{"formula": "periclase (MgO)", "case": "Ge dopant on a Mg site, net spin moment: 1 μB for charge +1, 0 μB for charge 0", "xc": "DFT (r2SCAN)", "remark": "one charge is never the lowest (negative U); such values missed their lab check", "luminescence band width at 0 K for capture of an electron by the defect with charge +1 [eV]": 0.80, "emission bandwidth at 0 K for hole capture by a center of charge 0 [eV]": 0.73}
{"formula": "Hf1 O2", "sg": "Pca2₁", "case": "W dopant on a Hf site, net spin moment: 0 μB for charge -4, 1 μB for charge -5", "xc": "HISS", "remark": "one charge is never the lowest (negative U); an unsure charge correction; such values missed their lab check", "emission bandwidth at 0 K for hole capture by a center of charge -5 [eV]": 0.50}
{"formula": "diamond cubic Si", "sg": "Fd-3m", "case": "N on Si's site next to Pt on Si's site, net spin 0 μB at charge +1 and 1 μB at charge 0", "xc": "HISS", "remark": "one charge is never the lowest (negative U); such values missed their lab check", "luminescence band width at 0 K for capture of an electron by the defect with charge +1 [eV]": 0.12, "emission bandwidth at 0 K for hole capture by a center of charge 0 [eV]": 0.13}
{"formula": "Ga1 In1 O4 Zn1", "sg": "P2/m", "case": "In vacancy defect paired with an Al dopant on a Zn site, with an ordered cation distribution, In sublattice site surrounded by 6 O at 2.19 Å on average, net spin moment 1 μB when the charge is -1 and 0 μB when it is -2", "xc": "DD-r²SCAN", "remark": "such values missed their lab check", "luminescence band width at 0 K for capture of an electron by the defect with charge -1 [eV]": 0.52, "emission bandwidth at 0 K for hole capture by a center of charge -2 [eV]": 0.48}